Simulation summary

r²SCAN gives NiFe₂VO₆ (space group C2, #5) an E_form of -1.84 eV/atom.
HSE predicts that AlThNbO₆ (space group Cm, #8) has a calculated lowest direct bandgap of 4.84 eV, a ρ of 6.42 g/cm³ and an energy above the convex hull of competing phases of 56 meV/atom.